First-principles data

RPBE//rev-vdW-DF2 predicts that the reaction Ru(CH2CHCHCH2)(PhEt)* → Ru(PhEt)* + CH2CHCHCH2* on Ru(0001) precovered with 1.3 PhEt per nm² (1.59 nm² cell, PhEt: ethylbenzene) (remark: the barrier may be far too high, as the path may not begin at the reactant's lowest pose; DFT didn't follow the whole path) has a TS energy vs. gas-phase reactant of 1.71 eV and a transition-state destabilisation relative to the clean surface, both energies referenced to the gas (positive = less stable) of 1.25 eV.